Calculated properties

* RP-structured Ba₃Zr₂O₇, (001) film at 0% biaxial strain, space group I4/mmm, the ideal Ruddlesden-Popper cell's axes a ≤ b: r2SCAN+rVV10 (remark: this method missed its lab check; functionals give different space groups; r2SCAN+rVV10 missed a lab check of how strain shifts anatase's soft mode) frequency of the soft mode polarized along a 111 cm-1, frequency of the b-polarised soft phonon 111 cm-1, polar soft-mode frequency ωSM along c 145 cm-1, Δε_soft/ε_ion along a 0.30, fraction of the b-axis ionic permittivity due to the soft mode 0.30, relative weight of the soft mode in the phonon part of the permittivity (E ∥ c) 0.39
* perovskite compound CaTiO₃, (001) film clamped to the lattice of LaNiO3, space group P21/m, pseudocubic axes a ≤ b: PBEsol (remark: the same calculation in r2SCAN+rVV10 missed its lab check; its symmetry isn't settled; r2SCAN+rVV10 missed a lab check of how strain shifts anatase's soft mode) frequency of the soft mode polarized along a 55 cm-1, frequency of the b-polarised soft phonon 20 cm-1, polar soft-mode frequency ωSM along c 20 cm-1, Δε_soft/ε_ion along a 0.67, fraction of the b-axis ionic permittivity due to the soft mode 0.33, relative weight of the soft mode in the phonon part of the permittivity (E ∥ c) 1
* TiO₂:Ge (rutile, 1 Ge_Ti in 8 f.u.), (001) film at 0% biaxial strain, space group C2/m, the ideal rutile cell's axes a ≤ b: r2SCAN+rVV10 (remark: this method missed its lab check; r2SCAN+rVV10 missed a lab check of how strain shifts anatase's soft mode; undoped rutile TiO2 comes out much too soft) frequency of the soft mode polarized along a 82 cm-1, frequency of the b-polarised soft phonon 82 cm-1, polar soft-mode frequency ωSM along c 108 cm-1, Δε_soft/ε_ion along a 0.23, fraction of the b-axis ionic permittivity due to the soft mode 0.23, relative weight of the soft mode in the phonon part of the permittivity (E ∥ c) 0.45
* Sn-substituted anatase TiO₂ (1 Sn on Ti sites per 8 formula units), (101) film at +2% biaxial strain, space group Cm, the ideal anatase cell's axes: r2SCAN+rVV10 (remark: this method missed its lab check; r2SCAN+rVV10 missed a lab check of how strain shifts anatase's soft mode) frequency of the soft mode polarized along a 266 cm-1, frequency of the b-polarised soft phonon 74 cm-1, polar soft-mode frequency ωSM along c 294 cm-1, Δε_soft/ε_ion along a 0.55, fraction of the b-axis ionic permittivity due to the soft mode 0.30, relative weight of the soft mode in the phonon part of the permittivity (E ∥ c) 0.20
* TiO₂:La,P (rutile, 1 La_Ti + 1 P_Ti in 8 f.u.), lowest arrangement found, stress-free, space group P1, the ideal rutile cell's axes a ≤ b: r2SCAN+rVV10 (remark: this method missed its lab check; the rutile cell is partly reconstructed; undoped rutile TiO2 comes out much too soft) frequency of the soft mode polarized along a 82 cm-1, frequency of the b-polarised soft phonon 230 cm-1, polar soft-mode frequency ωSM along c 200 cm-1, Δε_soft/ε_ion along a 0.20, fraction of the b-axis ionic permittivity due to the soft mode 0.15, relative weight of the soft mode in the phonon part of the permittivity (E ∥ c) 0.18